{"formula": "HfSnO4", "sg": "Cmmm", "xc": "Boltzmann equation in r2SCAN", "off-diagonal fraction κOD/κL at 300 K (BTE, r2SCAN) [%]": 0.95, "r2SCAN anisotropy ratio (max/min) of the lattice thermal conductivity κL at 300 K": 1.84, "lattice thermal conductivity along the least conductive direction at 300 K (r2SCAN) [W/mK]": 25.27, "mean fractional phonon linewidth ⟨Γ/ω⟩ at T = 300 K from r²SCAN [%]": 1.0, "lattice thermal conductivity (κxx + κyy + κzz)/3 at 300 K (r2SCAN, BTE) [W/mK]": 32.90}
{"formula": "orthorhombic SrV2O6", "sg": "Pnma", "xc": "Boltzmann equation in r2SCAN", "off-diagonal fraction κOD/κL at 300 K (BTE, r2SCAN) [%]": 12.76, "κL anisotropy (max/min) at 300 K from the r²SCAN phonon BTE": 3.75, "κ_lat along the lowest-conductivity axis (T = 300 K, BTE, r²SCAN) [W/mK]": 1.75, "mean fractional phonon linewidth at T = 300 K from r²SCAN Boltzmann transport calculations [%]": 2.31, "lattice thermal conductivity (κxx + κyy + κzz)/3 at 300 K (r2SCAN, BTE) [W/mK]": 3.54}